First-principles data

We ran DD-r2SCAN + one-dimensional multiphonon theory with HSE06 coupling on the point defect Pt_{Ga} in InGaZnO4 (P2/m) (cation-ordered structure, total magnetic moment 0 μB for q = +1 and 1 μB for q = 0) (remark: a lower electronic state was found; such values missed their lab check badly, and real capture can be far faster) and found that its direct non-radiative multiphonon capture cross-section for holes at 300 K, defect initially in charge state 0 is 9.5e-17 cm².
We ran r2SCAN + one-dimensional multiphonon theory with HSE06 coupling on the Ge_{C}-Vac_{C} complex in C (Fd-3m) (net spin moment: 1 μB for charge +1, 2 μB for charge 0) (remark: other routes probably dominate; such values missed their lab check badly, and real capture can be far faster) and found that its direct non-radiative multiphonon capture cross-section for holes at 300 K, defect initially in charge state 0 is 8.9e-16 cm².